First-principles data

V_O with 2 N substituted for 2 adjacent O near the amorphous SiO₂/amorphous InGaZnO₄ interface (model 2), z = 6.6 Å into amorphous InGaZnO₄, with z = 0 at interface 1
functional: DFT-r2SCAN
remark: one site in one model; one charge is only metastable; the glass itself may hold the carrier; involves a charge at which two N have bonded as N2 or its anion; includes a wider rearrangement of the stack; an unsure charge correction; the same calculation in HSE06 missed its lab check
trap energy E_T − E_V for the +6/+5 transition, with respect to the a-InGaZnO₄ valence band: 2.34 eV

substitutional Ga on an Hf site near the amorphous HfO₂/amorphous InGaZnO₄ interface, distance to interface 2 = 0.6 Å, in a-HfO₂, O coordination number 8
functional: TASK
remark: one site in one model; a metastable level in HSE06; the glass itself may hold the carrier; involves a charge at which the stack's own anions bond to each other; the same calculation in HSE06 missed its lab check
trap energy E_T − E_V for the +1/0 transition, with respect to the a-InGaZnO₄ valence band: 0.57 eV

substitutional Al on an Ga site near the amorphous Al₂O₃/amorphous InGaZnO₄ interface, distance to interface 2 = 0.3 Å, in a-InGaZnO₄, O coordination number 5
functional: TASK
remark: one site in one model; a metastable level in HSE06; the glass itself may hold the carrier; the same calculation in HSE06 missed its lab check
trap energy E_T − E_V for the +1/0 transition, with respect to the a-InGaZnO₄ valence band: 0.29 eV